Relaxed structures from a DFT study of interstitial O near the interface of SiO2 on Si0.75Ge0.25(001) strained to Si

They can include metastable forms and reference structures, such as a clean host or a free molecule. Learned potentials proposed many of the starting structures, and made any amorphous part.

A periodic cell (Ge20H6O70Si113, charge -2), relaxed in r2SCAN:
209
Lattice="10.8886 0 0 0 10.8886 0 0.5327 0.1803 30.2467" pbc="T T T"
O 2.831 8.206 0.136
O 8.338 2.723 0.243
Si 1.676 7.117 0.61
Si 3.942 9.329 0.641
Si 1.298 1.301 0.722
Si 4.425 4.121 0.658
Si 9.156 9.114 0.749
Si 7.264 1.587 0.785
Si 7.475 7.389 0.765
Si 9.452 3.785 0.857
Si 2.829 5.422 1.845
Si 5.595 8.212 1.935
Si 2.834 0.045 1.972
Si 8.337 5.532 1.971
Si 0.108 8.215 1.965
Si 5.699 2.779 2.072
Si 8.306 10.855 2.093
Si 0.057 2.612 2.186
Si 4.228 1.403 3.324
Si 1.523 4.072 3.314
Si 4.222 6.783 3.254
Si 1.487 9.556 3.344
Si 7.021 4.16 3.405
Si 9.719 6.815 3.371
Si 6.873 9.55 3.403
Si 9.625 1.28 3.523
Si 2.89 8.172 4.639
Si 2.892 2.758 4.701
Ge 0.16 5.413 4.749
Ge 5.552 5.455 4.743
Si 8.319 8.19 4.696
Si 8.325 2.759 4.772
Ge 0.143 10.823 4.838
Ge 5.525 10.907 4.78
Ge 1.542 1.397 6.149
Si 4.211 4.068 6.142
Ge 1.563 6.834 6.118
Ge 6.975 6.843 6.14
Si 4.174 9.491 6.128
Ge 6.95 1.406 6.166
Si 9.682 4.057 6.163
Si 9.632 9.472 6.18
Si 0.133 2.727 7.54
Si 5.565 2.749 7.536
Si 2.891 5.431 7.517
Si 8.329 5.421 7.508
Si 0.136 8.148 7.517
Si 5.564 8.187 7.516
Si 2.871 10.86 7.515
Si 8.315 10.876 7.529
Si 4.216 1.357 8.856
Si 9.652 1.367 8.897
Si 1.517 4.074 8.864
Si 6.976 4.07 8.881
Si 4.236 6.8 8.883
Si 9.675 6.786 8.867
Si 1.504 9.506 8.869
Si 6.946 9.523 8.88
Si 2.884 2.727 10.207
Si 8.322 8.15 10.209
Si 2.876 8.16 10.226
Si 8.306 2.728 10.281
Ge 5.619 5.427 10.281
Ge 11.026 5.406 10.264
Ge 5.562 10.89 10.262
Ge 11.009 10.854 10.266
Ge 1.562 1.365 11.634
Si 4.219 4.041 11.621
Si 4.212 9.489 11.627
Si 9.621 9.467 11.629
Ge 6.925 1.387 11.723
Si 9.668 4.052 11.678
Ge 1.529 6.814 11.671
Ge 7.021 6.82 11.712
Si 11.059 2.715 13.002
Si 2.98 5.446 12.995
Si 5.586 8.201 13.026
Si 10.993 8.191 13.022
Si 2.864 10.798 13.009
Si 8.302 10.804 13.018
Si 5.473 2.735 13.106
Si 8.384 5.416 13.117
Si 9.744 1.228 14.273
Si 1.61 4.081 14.287
Si 4.171 1.224 14.437
Si 6.912 4.094 14.417
Si 4.22 6.911 14.396
Si 1.493 9.474 14.371
Si 9.727 6.857 14.488
Si 6.934 9.5 14.456
Si 8.27 2.531 15.511
Si 2.762 2.602 15.712
Ge 0.337 5.463 15.725
Si 2.598 7.945 15.741
Si 11.044 10.822 15.675
Ge 5.753 5.714 15.81
Si 8.334 8.199 15.86
Ge 5.554 10.824 15.943
Si 9.717 3.851 16.641
O 3.929 3.218 16.681
O 1.642 2.161 16.831
Si 3.86 9.432 17.003
Si 7.329 1.115 17.117
Si 9.537 9.761 17.063
Si 4.413 4.619 17.311
Ge 6.947 7.115 17.519
H 8.949 4.703 17.564
O 8.441 10.887 17.634
H 2.993 10.418 17.723
Si 0.516 2.841 17.803
Si 1.544 5.601 17.79
O 3.172 5.557 17.775
O 6.893 2.046 18.407
O 10.173 8.913 18.351
O 1.163 4.169 18.547
O 5.3 4.237 18.61
Si 5.288 8.524 18.586
O 1.112 6.898 18.668
O 11.013 1.652 18.843
Si 6.499 3.37 19.24
Si 10.669 7.626 19.209
O 9.56 6.449 19.307
O 7.76 4.367 19.481
Si 8.009 5.991 19.461
O 5.821 9.854 19.457
O 4.759 7.497 19.783
Si 10.796 1.37 20.402
O 5.922 2.907 20.669
O 11.046 8.177 20.689
O 9.21 1.265 20.778
O 0.581 10.837 20.837
O 7.686 6.426 21.023
Si 5.552 10.387 20.961
O 4.531 0.744 21.115
O 0.587 2.594 21.176
O 3.253 3.01 21.206
Si 4.533 7.646 21.372
Si 4.679 2.312 21.493
Si 10.876 9.514 21.56
O 6.95 10.893 21.586
O 1.547 4.964 21.723
O 2.996 7.268 21.711
Si 8.501 0.274 21.849
O 4.894 9.167 21.81
O 9.289 9.749 21.826
Si 1.806 3.353 21.879
O 5.455 6.658 22.26
Si 6.972 6.143 22.44
Si 2.276 6.118 22.58
O 6.967 4.57 22.874
O 5.125 2.576 23.04
O 0.731 9.299 22.982
O 8.668 0.945 23.306
O 1.725 2.818 23.402
O 3.415 5.318 23.408
O 1.275 6.798 23.644
O 7.653 6.989 23.65
Si 6.163 3.534 23.837
H 2.197 3.27 24.107
Si 0.619 8.185 24.144
O 9.97 7.88 24.469
O 7.158 2.587 24.69
Si 8.046 1.235 24.753
O 5.335 4.431 24.906
Si 3.909 5.175 24.922
Si 8.569 7.278 24.947
O 7.146 10.836 25.199
O 1.344 8.72 25.47
O 2.767 4.235 25.595
O 4.023 6.624 25.605
O 8.788 5.877 25.747
O 9.29 1.489 25.757
O 7.924 8.391 25.943
O 5.408 8.876 26.012
H 2.842 10.658 26.096
Si 6.862 9.588 26.199
O 0.745 2.719 26.41
Si 2.12 9.507 26.648
Si 4.504 7.71 26.703
Si 10.132 2.28 26.883
Si 2.022 3.593 26.875
O 9.345 3.663 27.218
Si 8.969 5.245 27.227
O 3.192 8.451 27.297
O 3.099 2.641 27.61
O 5.261 4.194 27.66
O 1.053 10.034 27.742
O 6.934 10.213 27.694
O 1.607 4.822 27.823
O 5.348 6.878 27.817
O 5.37 1.48 27.965
O 7.571 5.423 28.008
O 10.166 6.073 27.967
O 10.308 1.238 28.116
Si 4.563 2.849 28.265
Si 6 5.483 28.344
Si 6.147 0.275 28.745
Si 0.572 5.566 28.815
Si 11.005 10.821 28.802
O 9.918 9.783 29.413
O 1.387 6.766 29.519
O 5.087 10.237 29.541
H 7.726 7.329 29.576
O 7.209 0.988 29.715
O 4.44 3.134 29.851
O 10.922 4.475 29.862
O 5.791 5.372 29.949
H 2.363 2.444 30.003
O 0.977 0.393 30.079

A periodic cell (Ge20H6O70Si113, charge -2), relaxed in r2SCAN:
209
Lattice="10.8886 0 0 0 10.8886 0 0.5327 0.1803 30.2467" pbc="T T T"
O 2.817 8.207 0.137
O 8.333 2.718 0.239
Si 4.396 4.13 0.635
Si 1.657 7.114 0.59
Si 3.94 9.328 0.624
Si 1.28 1.306 0.705
Si 9.147 9.118 0.741
Si 7.251 1.578 0.759
Si 9.441 3.793 0.839
Si 7.458 7.393 0.757
Si 2.809 5.427 1.844
Si 5.583 8.215 1.94
Si 2.826 0.054 1.956
Si 5.683 2.785 2.045
Si 8.323 5.538 1.966
Si 0.099 8.216 1.96
Si 8.292 10.862 2.089
Si 0.049 2.626 2.179
Si 4.217 1.415 3.319
Si 1.504 4.085 3.324
Si 4.208 6.786 3.256
Si 1.475 9.567 3.336
Si 7.002 4.162 3.396
Si 9.705 6.819 3.374
Si 6.856 9.563 3.408
Si 9.616 1.288 3.516
Si 2.876 8.186 4.645
Si 2.882 2.77 4.711
Ge 5.537 5.457 4.746
Si 8.302 8.198 4.712
Ge 5.513 0.037 4.789
Si 8.315 2.767 4.777
Ge 0.145 5.428 4.764
Ge 0.13 10.831 4.84
Ge 6.952 6.85 6.15
Ge 1.547 6.854 6.131
Si 4.159 9.509 6.139
Ge 1.528 1.403 6.154
Ge 6.938 1.423 6.181
Si 4.197 4.087 6.162
Si 9.666 4.07 6.179
Si 9.617 9.486 6.195
Si 8.309 5.437 7.528
Si 2.876 5.461 7.542
Si 5.548 8.204 7.531
Si 11.012 8.164 7.54
Si 2.851 10.877 7.539
Si 0.135 2.74 7.556
Si 5.555 2.767 7.56
Si 8.301 10.896 7.551
Si 4.193 1.384 8.88
Si 9.652 1.384 8.918
Si 1.524 4.084 8.892
Si 6.956 4.095 8.915
Si 4.212 6.838 8.919
Si 9.661 6.798 8.886
Si 1.484 9.522 8.905
Si 6.922 9.543 8.899
Si 8.303 8.169 10.225
Si 2.894 2.756 10.27
Si 8.315 2.754 10.303
Ge 11.012 5.408 10.279
Ge 5.578 5.451 10.31
Si 2.858 8.2 10.295
Ge 5.534 10.913 10.284
Ge 11.008 10.885 10.306
Si 9.599 9.495 11.642
Ge 1.551 1.401 11.692
Ge 6.909 1.42 11.712
Si 4.229 4.069 11.715
Si 9.673 4.068 11.725
Ge 1.522 6.783 11.697
Ge 6.986 6.844 11.719
Si 4.178 9.568 11.704
Si 10.957 8.149 12.993
Si 5.55 8.225 13.036
Si 8.238 10.836 13.009
Si 11.043 2.715 13.081
Si 2.918 5.416 13.104
Si 8.339 5.429 13.111
Si 2.867 10.918 13.138
Si 5.583 2.8 13.176
Si 9.583 1.32 14.297
Si 1.482 9.413 14.317
Si 4.217 6.917 14.409
Si 6.873 9.55 14.45
Si 4.237 1.416 14.548
Si 1.546 4.05 14.466
Si 9.651 6.846 14.464
Si 7.059 4.085 14.56
Si 10.906 10.73 15.542
Si 8.574 2.763 15.839
Ge 11.069 5.479 15.777
Ge 5.77 5.722 15.803
Si 2.636 7.996 15.763
Si 8.274 8.227 15.81
Si 3.076 2.94 15.955
Ge 5.591 10.925 15.962
O 1.068 0.87 16.259
Si 3.876 9.529 16.983
Si 7.387 1.211 17.112
Si 4.239 4.596 17.093
Si 9.455 9.752 17.093
O 2.496 2.408 17.44
Si 10.474 3.805 17.412
Si 0.927 1.927 17.476
Ge 6.908 7.175 17.477
O 8.412 10.906 17.64
O 3.146 5.63 17.749
Si 1.529 5.902 17.678
H 3.006 10.463 17.756
O 5.073 3.925 18.325
O 0.818 4.607 18.377
O 10.042 8.987 18.436
O 6.882 1.991 18.48
H 9.458 3.693 18.469
Si 5.268 8.557 18.542
O 1.145 7.206 18.595
O 0.479 1.058 18.793
Si 6.364 3.382 19.104
O 7.54 4.499 19.208
O 9.56 6.468 19.216
Si 10.636 7.694 19.221
Si 7.986 6.061 19.37
O 5.861 9.855 19.407
O 4.731 7.534 19.742
Si 10.965 1.191 20.338
O 5.863 3.095 20.61
O 9.358 1.129 20.657
O 10.975 8.156 20.746
O 0.654 2.582 20.897
Si 5.617 10.407 20.902
O 4.633 0.793 21.035
O 7.724 6.382 20.974
O 0.718 10.779 21.083
O 3.258 2.992 21.22
Si 4.543 7.682 21.336
Si 4.713 2.354 21.447
O 7.038 10.876 21.501
O 1.577 4.977 21.613
Si 1.77 3.354 21.749
O 3.015 7.292 21.725
Si 10.917 9.452 21.695
Si 8.579 0.277 21.799
O 4.929 9.204 21.763
O 9.347 9.754 21.988
O 5.479 6.676 22.19
Si 6.985 6.138 22.387
Si 2.316 6.08 22.526
O 6.98 4.578 22.864
O 5.189 2.556 22.997
O 0.781 9.16 23.095
O 8.658 1.08 23.203
O 1.528 2.848 23.271
O 3.464 5.258 23.328
O 7.643 6.988 23.613
O 1.334 6.666 23.668
Si 6.186 3.531 23.819
H 2.003 3.274 23.99
Si 0.645 8.015 24.213
O 9.996 7.685 24.482
Si 8.072 1.256 24.684
O 7.172 2.6 24.706
O 5.331 4.402 24.891
Si 3.911 5.155 24.861
Si 8.541 7.218 24.93
O 7.203 10.826 25.117
O 2.745 4.248 25.544
O 4.035 6.614 25.538
O 1.306 8.515 25.589
O 9.328 1.47 25.688
O 8.66 5.817 25.757
O 7.96 8.392 25.901
O 5.444 8.861 25.931
H 2.758 10.555 25.992
Si 6.891 9.59 26.127
O 0.754 2.717 26.375
Si 4.552 7.69 26.631
Si 2.119 9.414 26.656
Si 10.149 2.249 26.834
Si 2.03 3.596 26.833
O 9.343 3.616 27.2
Si 8.951 5.194 27.221
O 3.269 8.433 27.287
O 3.111 2.641 27.559
O 5.283 4.175 27.645
O 6.928 10.224 27.626
O 5.419 6.854 27.729
O 1.625 4.804 27.816
O 1.106 9.98 27.786
O 10.175 6.038 27.901
O 5.359 1.468 27.966
O 10.332 1.189 28.053
O 7.602 5.358 28.089
Si 4.56 2.844 28.244
Si 6.014 5.466 28.326
Si 6.155 0.258 28.711
Si 0.57 5.556 28.779
Si 11.015 10.792 28.787
O 9.913 9.768 29.401
O 1.369 6.765 29.495
O 5.114 10.207 29.523
H 7.708 7.343 29.566
O 7.223 0.966 29.686
O 4.412 3.142 29.829
O 10.904 4.484 29.841
O 5.734 5.4 29.926
H 2.336 2.436 29.967
O 0.941 0.395 30.086

A periodic cell (Ge20H6O70Si113), relaxed in r2SCAN:
209
Lattice="10.8886 0 0 0 10.8886 0 0.5327 0.1803 30.2467" pbc="T T T"
O 2.813 8.199 0.147
O 8.331 2.711 0.246
Si 4.393 4.112 0.646
Si 1.651 7.106 0.588
Si 3.938 9.318 0.623
Si 1.284 1.284 0.71
Si 9.144 9.103 0.743
Si 7.252 1.569 0.759
Si 9.445 3.783 0.833
Si 7.451 7.381 0.754
Si 2.803 5.418 1.844
Si 5.58 8.206 1.938
Si 2.833 0.046 1.963
Si 8.323 5.53 1.961
Si 0.097 8.21 1.964
Si 5.687 2.775 2.053
Si 8.293 10.852 2.088
Si 0.049 2.614 2.175
Si 4.217 1.411 3.321
Si 1.498 4.078 3.318
Si 4.201 6.78 3.252
Si 1.473 9.564 3.336
Si 7.002 4.16 3.393
Si 9.7 6.814 3.37
Si 6.852 9.557 3.401
Si 9.612 1.283 3.512
Si 2.872 8.181 4.644
Si 2.878 2.769 4.706
Ge 5.534 5.456 4.738
Si 8.298 8.197 4.705
Ge 5.511 0.031 4.782
Si 8.313 2.765 4.771
Ge 0.14 5.422 4.755
Ge 0.126 10.832 4.835
Ge 1.517 1.41 6.146
Ge 1.537 6.847 6.121
Ge 6.944 6.851 6.139
Si 4.154 9.511 6.129
Ge 6.932 1.422 6.167
Si 4.192 4.09 6.152
Si 9.66 4.072 6.167
Si 9.612 9.489 6.185
Si 5.551 2.768 7.542
Si 11.014 2.75 7.549
Si 8.305 5.44 7.512
Si 2.87 5.463 7.533
Si 5.543 8.209 7.519
Si 11.007 8.165 7.525
Si 2.842 10.882 7.52
Si 8.295 10.903 7.537
Si 4.18 1.392 8.856
Si 9.638 1.394 8.904
Si 1.508 4.096 8.89
Si 6.953 4.096 8.893
Si 4.203 6.848 8.903
Si 9.654 6.8 8.872
Si 1.481 9.524 8.883
Si 6.916 9.552 8.883
Si 2.878 2.755 10.249
Si 8.298 8.175 10.2
Si 8.302 2.763 10.292
Ge 11.007 5.434 10.283
Ge 5.575 5.456 10.276
Si 2.852 8.213 10.28
Ge 5.515 10.922 10.256
Ge 11.001 10.888 10.274
Si 9.594 9.505 11.608
Ge 1.539 1.39 11.667
Ge 6.87 1.434 11.686
Si 4.205 4.092 11.665
Si 9.661 4.082 11.707
Ge 1.509 6.829 11.703
Ge 6.975 6.852 11.68
Si 4.168 9.582 11.687
Si 8.192 10.816 12.944
Si 11.046 2.722 13.044
Si 5.559 8.244 12.999
Si 10.947 8.205 13.011
Si 5.51 2.809 13.134
Si 2.913 5.435 13.071
Si 8.337 5.465 13.081
Si 2.869 10.935 13.134
Si 9.589 1.262 14.184
Si 1.585 4.032 14.419
Si 4.272 6.891 14.372
Si 9.652 6.874 14.447
Si 1.433 9.514 14.372
Si 6.89 9.526 14.436
Si 6.953 4.154 14.455
Si 4.195 1.438 14.566
Si 8.348 2.637 15.591
Si 10.855 10.827 15.626
Ge 11.138 5.501 15.694
Si 2.823 8.181 15.698
Ge 5.766 5.736 15.848
Si 8.276 8.225 15.837
Ge 5.602 10.934 15.9
Si 3.032 2.949 16.003
O 0.766 1.196 16.312
Si 9.75 4.013 16.817
Si 7.315 1.202 17.137
Si 4.208 4.61 17.112
Si 1.812 6.606 17.111
Si 3.981 9.629 17.085
Si 9.414 9.772 17.136
O 2.391 2.535 17.516
H 8.786 4.878 17.5
Ge 6.94 7.157 17.537
O 3.002 5.608 17.641
Si 0.88 1.983 17.707
O 8.382 10.951 17.664
H 3.025 10.56 17.755
O 10.683 3.171 17.881
O 6.818 2.079 18.417
O 5.043 4.065 18.404
O 1.088 7.239 18.422
O 9.973 8.982 18.468
Si 5.321 8.552 18.626
O 0.584 0.957 18.91
Si 6.319 3.427 19.161
Si 10.641 7.691 19.206
O 7.554 4.468 19.34
O 9.612 6.429 19.261
Si 8.034 6.03 19.456
O 5.932 9.822 19.49
O 4.68 7.53 19.752
Si 11.004 1.12 20.453
O 5.813 3.036 20.624
O 9.391 1.029 20.698
O 11.095 8.139 20.692
O 0.653 2.549 20.95
O 7.783 6.4 21.035
Si 5.659 10.345 21.004
O 4.664 0.72 21.101
O 0.774 10.735 21.209
O 3.241 2.883 21.288
Si 4.532 7.621 21.37
Si 4.709 2.283 21.516
O 1.603 4.912 21.648
O 7.077 10.806 21.599
Si 10.977 9.367 21.739
Si 1.773 3.294 21.836
O 3.012 7.23 21.763
O 4.954 9.125 21.816
Si 8.633 0.174 21.864
O 9.391 9.635 21.978
O 5.485 6.578 22.141
Si 6.995 6.097 22.425
Si 2.341 6.006 22.583
O 7.01 4.527 22.855
O 5.224 2.505 23.037
O 0.815 9.03 23.129
O 8.766 0.966 23.26
O 1.506 2.8 23.348
O 3.508 5.186 23.349
O 1.36 6.562 23.735
O 7.58 6.957 23.669
Si 6.236 3.486 23.841
H 1.977 3.209 24.082
Si 0.637 7.903 24.266
O 9.976 7.572 24.448
Si 8.128 1.196 24.719
O 7.249 2.554 24.684
O 5.387 4.358 24.912
Si 3.957 5.099 24.89
Si 8.524 7.167 24.965
O 7.224 10.788 25.134
O 4.073 6.569 25.54
O 2.788 4.194 25.566
O 9.36 1.415 25.742
O 1.242 8.415 25.659
O 8.626 5.766 25.786
O 7.994 8.366 25.929
O 5.469 8.823 25.937
H 2.709 10.468 25.931
Si 6.91 9.555 26.15
O 0.765 2.709 26.393
Si 4.572 7.655 26.637
Si 2.103 9.35 26.663
Si 10.172 2.224 26.872
Si 2.046 3.574 26.86
O 9.346 3.578 27.231
Si 8.946 5.153 27.25
O 3.279 8.392 27.279
O 3.107 2.613 27.602
O 6.937 10.196 27.644
O 5.275 4.158 27.666
O 5.438 6.832 27.743
O 1.642 4.802 27.82
O 1.131 9.949 27.812
O 10.175 6.012 27.903
O 5.371 1.452 27.97
O 10.378 1.18 28.1
O 7.607 5.315 28.134
Si 4.564 2.82 28.265
Si 6.018 5.442 28.348
Si 6.16 0.24 28.716
Si 0.576 5.544 28.777
Si 11.04 10.761 28.809
O 9.92 9.745 29.408
O 1.361 6.76 29.5
O 5.111 10.197 29.529
H 7.698 7.334 29.565
O 7.224 0.946 29.699
O 10.917 4.471 29.846
O 4.422 3.111 29.854
O 5.726 5.387 29.947
H 2.327 2.408 29.961
O 0.957 0.34 30.126

A periodic cell (Ge20H6O70Si113, charge -2), relaxed in r2SCAN:
209
Lattice="10.8886 0 0 0 10.8886 0 0.5327 0.1803 30.2467" pbc="T T T"
O 2.832 8.222 0.121
O 8.346 2.732 0.233
Si 1.675 7.138 0.608
Si 3.949 9.336 0.644
Si 1.308 1.316 0.725
Si 4.41 4.138 0.659
Si 7.271 1.595 0.777
Si 7.482 7.405 0.792
Si 9.162 9.121 0.77
Si 9.448 3.797 0.864
Si 2.826 5.443 1.852
Si 5.596 8.231 1.949
Si 2.848 0.059 1.972
Si 8.345 5.541 1.988
Si 0.113 8.229 1.981
Si 5.703 2.798 2.061
Si 8.312 10.87 2.1
Si 0.065 2.63 2.184
Si 4.236 1.429 3.324
Si 1.529 4.087 3.319
Si 4.22 6.808 3.261
Si 1.5 9.573 3.35
Si 7.028 4.17 3.41
Si 9.725 6.829 3.387
Si 6.88 9.568 3.414
Si 9.628 1.303 3.527
Si 2.897 8.195 4.646
Si 2.903 2.782 4.699
Ge 5.55 5.467 4.742
Si 8.325 8.208 4.696
Ge 5.527 0.036 4.786
Si 8.332 2.779 4.778
Ge 0.159 5.419 4.763
Ge 0.145 10.839 4.839
Ge 1.569 6.854 6.128
Ge 6.98 6.862 6.147
Si 4.178 9.51 6.142
Ge 1.554 1.417 6.151
Ge 6.96 1.427 6.179
Si 4.214 4.091 6.155
Si 9.683 4.065 6.187
Si 9.635 9.485 6.185
Si 5.565 2.771 7.542
Si 8.325 5.431 7.516
Si 2.899 5.455 7.529
Si 5.564 8.206 7.52
Si 11.02 8.161 7.52
Si 2.872 10.876 7.524
Si 8.324 10.888 7.533
Si 0.146 2.735 7.552
Si 4.21 1.39 8.861
Si 9.663 1.376 8.905
Si 1.54 4.086 8.872
Si 6.979 4.083 8.892
Si 4.232 6.841 8.899
Si 9.668 6.802 8.869
Si 1.51 9.511 8.871
Si 6.954 9.535 8.879
Si 2.909 2.767 10.234
Si 8.32 8.163 10.203
Ge 5.556 10.907 10.245
Si 8.325 2.744 10.273
Ge 5.598 5.44 10.281
Ge 11.014 5.398 10.253
Si 2.874 8.197 10.254
Ge 11.018 10.848 10.278
Ge 1.561 1.407 11.632
Si 9.626 9.45 11.636
Ge 6.926 1.409 11.699
Si 4.237 4.073 11.685
Si 9.673 4.053 11.697
Ge 1.536 6.785 11.662
Ge 7.017 6.829 11.701
Si 4.201 9.56 11.653
Si 11.044 2.705 13.029
Si 10.955 8.089 13.001
Si 5.568 8.223 12.988
Si 8.263 10.794 12.967
Si 2.921 10.949 13.044
Si 5.558 2.791 13.138
Si 2.915 5.41 13.06
Si 8.374 5.412 13.103
Si 9.63 1.26 14.246
Si 1.466 9.51 14.174
Si 1.572 4.017 14.397
Si 4.26 6.88 14.359
Si 6.933 9.49 14.409
Si 4.238 1.414 14.529
Si 6.999 4.116 14.504
Si 9.691 6.77 14.523
Si 10.92 10.691 15.543
Si 2.922 8.387 15.558
Si 8.394 2.609 15.696
Ge 11.101 5.319 15.84
Ge 5.731 5.703 15.831
Si 8.275 8.153 15.818
Si 3.021 2.912 15.914
Ge 5.707 10.954 15.856
O 1.067 0.804 16.336
O 1.964 7.738 16.733
Si 10.069 3.55 16.984
Si 4.073 9.746 17.023
Si 4.203 4.515 17.063
Si 9.495 9.643 17.077
Si 7.406 1.1 17.164
Si 0.806 1.95 17.443
O 2.312 2.573 17.43
Si 1.675 6.31 17.407
Ge 6.871 7.142 17.496
O 3.045 5.491 17.72
H 3.138 10.67 17.722
O 8.472 10.824 17.665
O 5.032 3.819 18.289
H 9.639 3.941 18.343
O 10.149 8.815 18.361
O 6.887 1.914 18.496
Si 5.301 8.572 18.584
O 0.333 1.187 18.799
O 1.009 6.729 18.824
Si 6.32 3.303 19.099
O 7.5 4.417 19.182
O 9.437 6.387 19.269
Si 10.578 7.534 19.272
Si 7.87 5.992 19.396
O 5.928 9.825 19.484
O 4.654 7.566 19.739
Si 10.883 1.211 20.366
O 5.806 3.045 20.6
O 9.284 1.157 20.708
O 10.91 8.103 20.755
O 4.576 0.759 21.02
O 0.617 2.569 20.954
O 7.603 6.313 20.985
Si 5.592 10.393 20.963
O 0.638 10.745 21.001
O 3.212 2.966 21.246
Si 4.473 7.674 21.348
Si 4.663 2.315 21.463
O 6.975 10.909 21.606
O 1.524 4.946 21.655
O 2.946 7.273 21.709
Si 10.854 9.429 21.668
Si 1.738 3.33 21.819
O 4.873 9.188 21.79
Si 8.534 0.279 21.857
O 9.284 9.736 21.945
O 5.402 6.663 22.196
Si 6.896 6.103 22.422
Si 2.262 6.073 22.55
O 6.891 4.542 22.875
O 5.153 2.497 23.002
O 0.737 9.174 23.061
O 8.686 1.044 23.266
O 1.514 2.812 23.331
O 3.416 5.261 23.345
O 7.572 6.953 23.631
O 1.278 6.684 23.67
Si 6.128 3.484 23.844
H 1.937 3.261 24.071
Si 0.583 8.041 24.2
O 9.921 7.722 24.407
Si 8.062 1.239 24.738
O 7.141 2.571 24.709
O 5.259 4.344 24.902
Si 3.864 5.145 24.884
Si 8.503 7.211 24.932
O 7.189 10.807 25.138
O 4.034 6.607 25.537
O 2.678 4.26 25.551
O 1.226 8.546 25.576
O 9.303 1.481 25.743
O 8.691 5.818 25.748
O 7.922 8.371 25.91
O 5.414 8.867 25.958
H 2.742 10.536 25.951
Si 6.867 9.58 26.164
O 0.738 2.721 26.42
Si 4.52 7.688 26.649
Si 2.079 9.424 26.642
Si 10.13 2.264 26.891
Si 2.016 3.602 26.874
O 9.325 3.635 27.224
Si 8.959 5.219 27.236
O 3.209 8.416 27.26
O 3.13 2.658 27.556
O 6.927 10.225 27.649
O 5.299 4.188 27.65
O 5.38 6.862 27.751
O 1.087 10.021 27.764
O 1.632 4.815 27.851
O 10.192 6.057 27.899
O 5.373 1.479 27.97
O 10.314 1.208 28.104
O 7.596 5.417 28.068
Si 4.576 2.857 28.258
Si 6.012 5.484 28.346
Si 6.16 0.272 28.738
Si 0.574 5.58 28.809
Si 11.021 10.807 28.816
O 9.935 9.771 29.422
O 1.378 6.788 29.511
O 5.112 10.225 29.536
H 7.724 7.342 29.604
O 7.232 0.984 29.699
O 4.427 3.158 29.837
O 10.892 4.507 29.854
O 5.753 5.404 29.941
H 2.357 2.449 29.983
O 0.983 0.403 30.087
